Computed values

At the HSE06 (partly with r2SCAN force constants) + T-matrix level, N on As's site in zinc-blende GaAs (F-43m) (neutral) (remark: not checked against measurements) shows a frequency of the lowest phonon-scattering resonance, sharp or broad, determined from scattering phase shifts of 3.5 THz.